DFT results

We ran r²SCAN on MoPtTi2 (P4/mmm) and found that its DOS within ~0.4 eV of EF is 0.658 states/eV per atom and its maximum phonon frequency at Γ (simulation cell) is 323.5 cm⁻¹.
When defect chalcopyrite cadmium aluminum selenide (I-4) is calculated with PBEsol (remark: without LO-TO splitting), the highest-frequency Γ mode without LO–TO splitting is 371 cm⁻¹.
We ran PBEsol on Cd3S3SeTeZn2 (Cm) and found that its K0 is 58 GPa.
When Si (Ia-3) (+3% uniaxial strain along [001]) is calculated with PBEsol, the total energy per atom referenced to zero strain is 7.071 meV atom⁻¹ and the uniaxial stress σ (positive in tension) is 4.444 GPa.